Computed values

Compound & Symmetry & System & Method & a [Å] & Lattice parameter c [Å] & Mass density [g/cm3] & Average nearest-neighbor distance [Å] & Minimum first-shell coordination distance d_min of Al [Å] & d_max from Al to its first coordination shell [Å] \\
\hline
Al3 Hf2 Zr2 & No. 191 & +2% biaxial strain in the (0001) plane & r²SCAN & 5.486 & 5.361 & 7.371 & 2.808 & 2.743 & 3.114 \\